{"formula": "CN adsorbed on Co/Si-terminated CoSi2(110)", "xc": "optB88-vdW//rev-vdW-DF2", "remark": "the same calculation in rev-vdW-DF2 missed its lab check", "formation energy (against CH4(g), NH3(g) and H2(g)) [eV]": 2.32}
{"formula": "low-density amorphous InGaZnO4 (5.53 g/cm³)", "case": "O atom (neighbours Zn at 1.98 Å (which has 3 O), Zn at 2.04 Å (4 O), In at 2.13 Å (6 O), In at 2.14 Å (5 O); 2.67 Å from the defect) at an O vacancy holding one H (charge +1; as H on metal; the missing O was bonded to 2 In, 1 Ga and 1 Zn; nearest metals Ga at 1.7 Å, Zn at 2.0 Å, In at 2.6 Å, In at 2.9 Å and Ga at 3.2 Å)", "xc": "r2SCAN meta-GGA", "remark": "not checked against measurements; a learned potential made the glass; without the cell's charged background, about 0.2 eV higher per unit of positive charge; with the core hole its sign may differ", "initial-state O 1s binding-energy shift (relative to its element's mean in the defect-free film) [eV]": 0.39, "initial-state O 1s binding-energy shift (relative to the same atom without the defect) [eV]": 0.38}
{"formula": "individual C adatom on the bare Ta-terminated (0001) face of θ-phase TaN", "xc": "RPBE", "remark": "not checked against measurements", "adsorption energy from the free atom (negative if bound) [eV]": -7.598}
{"formula": "HF-induced splitting of the Si–N bond in a water-solvated silicon nitride cluster (Si(NH2)2F-NHSiH3)", "case": "microsolvated by 3 extra waters, 1 mol/L etchant, associative route", "xc": "ωB97M-V/C-PCM//B3LYP-D4", "remark": "this method missed its lab check; the change with temperature is unreliable; probably overstates the barrier, as another protonated group would leave first; another path, with a much lower barrier, may be taken instead; ωB97M-V's Si-N barriers are far below those from measured etch rates", "log10 of the Eyring rate per bond in s⁻¹ (80 °C, 1 mol/L of etchant)": 4.2}
{"formula": "Cl atom loss from gaseous WHCl to form WH", "xc": "ωB97M-V//ωB97X-D3(BJ)", "remark": "not checked against measurements", "bond dissociation energy at 0 K [eV]": 4.44}
{"formula": "CaPdIn", "sg": "Pnma", "case": "r²SCAN meta-GGA geometry, axes labelled c, a, b from longest to shortest", "xc": "GGA-PBEsol", "ballistic conductance per area (across the (111) plane) [×10¹⁵ S/m²]": 0.521}
{"formula": "pristine Ru(0001)", "case": "reaction [C6H17N2Si]* + Ru(PhEt)(Et-chd) → [C6H17N2Si]Ru(PhEt)* + Et-chd (Ru(PhEt)(Et-chd) = (1-ethyl-1,4-cyclohexadiene)(ethylbenzene)ruthenium) at a full inhibitor layer of bis(dimethylamino)dimethylsilane (bound by SiMe2(NMe2)2 → SiC6H17N2* + ½ H2; 1.9 per nm²), simulation cell cross-section 1.57 nm²", "xc": "rev-vdW-DF2//r2SCAN+rVV10", "remark": "not checked against measurements; from a constrained structure, not a true saddle", "transition-state energy (relative to the separated reactants) [eV]": 2.33, "activation barrier (from the adsorbed state) [eV]": 3.01}
{"formula": "gaseous TaCl(NH2)⁺", "case": "triplet, cation of: amidochlorotantalum", "xc": "ωB97X-D3(BJ)", "remark": "a ground state's spin is unsure", "Hirshfeld charge on the Ta atom [e]": 0.92, "Hirshfeld charge on the Cl atom [e]": 0.00, "Hirshfeld charge on the amido ligand [e]": 0.08, "Hirshfeld spin population on the Ta atom": 1.93, "Hirshfeld spin population on the Cl atom": 0.05, "Hirshfeld spin population on the amido ligand": 0.02}
{"formula": "the product complex of the gas-phase protolysis Cu(iPr-amd) + HCOOH → Cu(HCOO) + HiPr-amd", "case": "singlet; HiPr-amd: N,N'-diisopropylacetamidine, iPr-amd: N,N'-diisopropylacetamidinate", "xc": "ωB97X-D3(BJ)", "entropy at 298 K and 1 bar relative to the separated reactants [J/(mol K)]": -179.0, "total Hirshfeld charge on the first reactant's atoms [e]": 0.39}
{"formula": "ordinary near-interface As–As bond in Al2O3/In0.5Ga0.5As(001) (As-terminated substrate)", "case": "1.2 Å into the In0.5Ga0.5As from interface 1, the upper As-terminated (001) face of In0.5Ga0.5As against Al2O3, total charge 0, reaction: among the atoms of As-As + HF, a step that breaks As-As, Al-O and F-H and forms As-As, As-H, Al-F and Al-F", "xc": "r2SCAN meta-GGA", "remark": "one path at one site in one model; an end point may not be fully relaxed; not checked against measurements", "energy of the final state relative to the neutral site alone and HF in the gas [eV]": -1.76}
{"formula": "β-Si3N4(0001) bearing 6.0 NH2 groups and 6.0 NH groups per nm²", "case": "reaction N-H* + SiMe3(NHSiMe3) → N-SiMe3* + SiMe3(NH2) (first ligand exchange), periodic surface cell, 1.50 nm²", "xc": "RPBE//r2SCAN+rVV10", "remark": "r2SCAN+rVV10 missed its lab check on barriers", "activation barrier (from the adsorbed state) [eV]": 2.57, "transition-state energy (relative to the separated reactants) [eV]": 2.98, "reverse barrier (from the adsorbed products) [eV]": 2.43, "overall barrier (largest rise from any state to a later one, desorption included) [eV]": 2.98}
{"formula": "OH-terminated amorphous Al2O3 (7.2 OH nm⁻²)", "case": "reaction HCOOH → O2CH* + H* (by O-H scission), simulation cell cross-section 1.11 nm²", "xc": "r2SCAN+rVV10", "remark": "one patch of a glass that a learned potential made; the slab has a lower form", "Bader charge of the reacting Al atom at the transition state [e]": 2.60, "Bader charge of the reacting H atom at the transition state [e]": 0.63}
{"formula": "an isolated pair of neutral Sc and In atoms", "case": "lowest electronic state found, relative to the separate atoms", "xc": "scalar-relativistic Hartree-Fock", "remark": "not checked against measurements", "interaction energy (0.3 Å apart) [eV]": 6943.8, "interaction energy (0.35 Å apart) [eV]": 4678.7, "interaction energy (0.4 Å apart) [eV]": 3283.6, "interaction energy (0.45 Å apart) [eV]": 2379.5, "interaction energy (0.5 Å apart) [eV]": 1774.7, "interaction energy (0.6 Å apart) [eV]": 1021.7}
{"formula": "isolated neutral Co–Ta atom pair", "case": "lowest state found, classical two-body scattering using the repulsive portion of V(R), COM collision energy", "xc": "scalar-relativistic LDA", "remark": "not checked against measurements", "momentum-transfer cross section (at 100 eV) [Å²]": 3.80, "momentum-transfer cross section (at 300 eV) [Å²]": 2.57, "momentum-transfer cross section (at 1000 eV) [Å²]": 1.53, "momentum-transfer cross section (at 3000 eV) [Å²]": 0.858}
{"formula": "loss of a neutral Co atom on electron ionization of gaseous Co(C2H4) to leave C2H4⁺ and 2 free electrons", "xc": "B2GP-PLYP-D3(BJ)//ωB97X-D3(BJ)", "remark": "not checked against measurements; a ground state's spin is unsure", "thermochemical threshold energy at 0 K [eV]": 10.40}
{"formula": "a-GaZnO (Ga:Zn = 1:1)", "case": "Ga atom (with a share of the trapped electrons; neighbours O at 1.88, 1.88 and 1.92 Å; nearest metal Ga at 2.48 Å; 4.72 Å from the defect) at an O vacancy holding one H (charge -1; as H on metal; the missing O was bonded to 2 Ga and 1 Zn; nearest metals Ga at 1.9 Å, Zn at 1.9 Å, Ga at 2.4 Å, Zn at 3.2 Å and Ga at 3.3 Å)", "xc": "LAK ΔSCF on r2SCAN geometries", "remark": "not checked against measurements; a learned potential made the glass; metals trap two of the electrons, and in HSE06 such forms are almost never as stable as charge +1; without the cell's charged background, about 0.2 eV higher per unit of positive charge", "core-level Ga 2p binding-energy shift (relative to its element's mean in the defect-free film) [eV]": -0.79}
{"formula": "stack of α-In2Se3-type Ga2Se3 (fourfold side down), α-In2Se3-type Ga2Se3 (fourfold side down) and α-In2Se3-type Ga2Se3 (fourfold side up) (bottom to top) in AbBcA BcCaB CbAaC stacking", "case": "stacking order: bottom → top, anions: uppercase", "xc": "DFT-LDA", "remark": "not checked against measurements", "lattice constant (fixed at the lone layer's) [Å]": 3.736}
{"formula": "isolated neutral Be–O atom pair", "case": "lowest state found, classical two-body scattering using the repulsive portion of V(R), COM collision energy", "xc": "scalar-relativistic CCSD(T)", "remark": "not checked against measurements", "momentum-transfer cross section (at 100 eV) [Å²]": 1.09, "momentum-transfer cross section (at 300 eV) [Å²]": 0.461, "momentum-transfer cross section (at 1000 eV) [Å²]": 0.160}
{"formula": "bare TiN(100)", "case": "reaction MoOF4 → MoOF3* + F* at a full inhibitor layer of aniline (bound by aniline → C6H6N* + ½ H2; 4.5 per nm²), 1.78 nm² cell", "xc": "r2SCAN+rVV10", "remark": "the inhibitors move aside, over an unknown barrier", "reacting Mo-F distance at the transition state [Å]": 2.56, "reacting Mo-Ti distance at the transition state [Å]": 3.21, "reacting F-Ti distance at the transition state [Å]": 2.00}
{"formula": "SiO2", "case": "primary O recoil, alpha-quartz lattice, 180-atom simulation box at 0 K, single 13.1 eV recoil event along [-0.78 1 -0.22 -0.16] from a site 2-fold coordinated by Si, 89° off head-on with a bonded neighbor, O atom 3.5 Å along and 0.8 Å off the launch line", "xc": "r2SCAN meta-GGA", "remark": "not checked against measurements", "potential energy over the perfect crystal's (at the trajectory's highest frame) [eV]": 11.15}
{"formula": "W on Ga's site with added H near the interface of amorphous Al2O3 on amorphous InGa3Zn2O8", "case": "6.3 Å into the amorphous InGa3Zn2O8 from interface 1", "xc": "r2SCAN meta-GGA", "remark": "one site in one model; the glass itself may hold the carrier; includes a wider rearrangement of the stack; an unsure charge correction; the same calculation in HSE06 missed its lab check", "transition level above valence band of amorphous InGa3Zn2O8 (+4/+3) [eV]": 1.71}
{"formula": "gas-phase electron-impact dissociative ionization GeH + e⁻ → H⁺ + Ge + 2e⁻", "xc": "B2GP-PLYP-D3(BJ)//ωB97X-D3(BJ)", "remark": "not checked against measurements; an atom's spin-orbit lowering may be too small", "thermochemical threshold energy at 0 K [eV]": 16.31}
{"formula": "a free-standing (111) film of 3 cation layers cut from polar orthorhombic (Pca21) ZrO2", "case": "polar axis c, with 4 H2O taken up on each face per 46 Å² cell", "xc": "r2SCAN+rVV10", "remark": "not checked against measurements", "polar displacement in the film's middle as a share of the bulk's (along the bulk's direction) [%]": 70, "polar displacement of the cations relative to the anions in the film's middle (in-plane magnitude) [Å]": 0.200, "polar displacement of the cations relative to the anions in the film's middle (toward the positive face) [Å]": 0.067}
{"formula": "elementary step AlClI2* → AlI2* + Cl* at the Al/Co-terminated (110) surface of CoAl", "xc": "harmonic transition-state theory on r2SCAN+rVV10//rev-vdW-DF2", "remark": "the same calculation in rev-vdW-DF2 missed its lab check on barriers; a bond is so stretched that an adsorbate may be little more than its pieces; the slab's lower magnetic state isn't used", "log10 of the backward rate constant in s⁻¹ (300 °C, per site at unit coverages)": 4.4}
{"formula": "layer of (100)-oriented o-Hf0.5Zr0.5O2 with an amorphous Al2O3 underlayer", "case": "O atom (bonded to 2 Al at 1.75 to 1.84 Å and 1 Hf at 2.28 Å; 0.8 Å into the amorphous Al2O3 from the interface) in a stack", "xc": "HSE06 ΔSCF", "remark": "atoms' shifts narrowly missed their lab check; one small model of the interface; the alloy is an ordered stand-in; includes this model's interface dipole", "core-level O 1s binding-energy shift (relative to the mean line inside the orthorhombic Hf0.5Zr0.5O2) [eV]": 0.48}
{"formula": "In3AlAs4", "sg": "P-43m", "case": "Zn on Al's site, an ordered alloy", "xc": "DD-RSH-CAM", "remark": "this method missed its lab check", "highest stable charge [e]": 0.00, "lowest stable charge [e]": -1}
{"formula": "gas-phase reaction SiH3N(C(CH3)(NCH3))(CH3) → SiH3NC(CH3)(NCH3) + CH3", "xc": "ωB97M(2)//PBE0-D3(BJ)", "remark": "not checked against measurements; a species has a lower, rearranged form", "reaction enthalpy at 298 K [kJ/mol]": 353.5}
{"formula": "aqueous oxidation of the Si-Si bond of SiF-Si across the dimer of a nine-atom cage cut from Si(100) and capped with H (a cluster model of silicon) by HO2⁻", "case": "extra explicit H2O: 3, etchant: 1 mol/L, reaction type: multistep oxidation", "xc": "ωB97M-V/C-PCM//B3LYP-D4", "remark": "this method missed its lab check", "Gibbs energy of the reactant complex relative to the separated reactants (25 °C) [kJ/mol]": 24.0, "Gibbs energy of the first transition state relative to the separated reactants (Si-O forms and H transfer, 25 °C) [kJ/mol]": 35.2, "Gibbs energy of the first intermediate relative to the separated reactants (adduct, 25 °C) [kJ/mol]": -28.8, "Gibbs energy of the second transition state relative to the separated reactants (Si-Si breaks, 25 °C) [kJ/mol]": -14.4, "Gibbs energy of the second intermediate relative to the separated reactants (with the bond broken and a new group on the center, 25 °C) [kJ/mol]": -34.2, "Gibbs energy of the third transition state relative to the separated reactants (Si-O forms, O-O breaks and 2 H transfers, 25 °C) [kJ/mol]": 14.0}
{"formula": "Br2 on clean Cu(111)", "case": "coverage 1.14 per nm², reacted: split into 2 × Br (on Cu), 1 Br-Br bond opened", "xc": "r2SCAN+rVV10", "nonlocal dispersion term of the adsorption energy [eV]": -0.38}
{"formula": "individual copper adatom on a two-monolayer pseudomorphic tungsten film on Ta(110)", "xc": "RPBE", "remark": "not checked against measurements; the added element's arrangement is assumed", "hopping diffusion barrier in the easiest direction [eV]": 0.295}
{"formula": "a-InZnO (In:Zn = 1:1)", "case": "O atom (of a hydroxyl; neighbours Zn at 2.02 Å (which has 4 O), In at 2.21 Å (6 O), Zn at 2.27 Å (5 O); H at 0.990 Å; 0.99 Å from the defect) at interstitial H (charge +1; as a hydroxyl; nearest metals Zn at 2.4 Å, In at 2.5 Å, Zn at 2.6 Å, In at 2.6 Å and In at 2.7 Å), broadening of 1 eV, energy axis shifted so the ZnO peak matches experiment", "xc": "LAK with a full core hole on r2SCAN geometries", "remark": "not checked against measurements; a learned potential made the glass", "peak cross-section of the O K-edge absorption (1st of 2 peaks) [Mb]": 1.17, "peak cross-section of the O K-edge absorption (2nd of 2 peaks) [Mb]": 0.99}
{"formula": "δ-ZnCl2(100) surface", "case": "top Zn atom (originally bonded to 4 Cl), 1.82 nm^2 surface supercell", "xc": "r2SCAN+rVV10", "Bader charge of the Zn atom [e]": 1.19, "length of the Zn atom's shortest bond to the surface [Å]": 2.27}